DFT results

PBEsol ΔSCF on r2SCAN+rVV10 geometries gives a surface Ru atom (bonded to 9 Ru, and to 2 C and Co of the adsorbate; 0.1 Å above the adsorbate-free surface's top heavy atom; one of 2 alike) beside intact adsorbed dicobalt hexacarbonyl tert-butylacetylene on bare Ru(0001) (coverage 0.63 per nm²) (remark: its lab check passed, but had no case like this; partly dissociated, with a bond stretched by over 18%) a core-level Ru 3d5/2 binding energy (from the Fermi level, calibrated to one measured line) of 279.86 eV and a core-level Ru 3d5/2 binding-energy shift (relative to the substrate's own line) of -0.14 eV.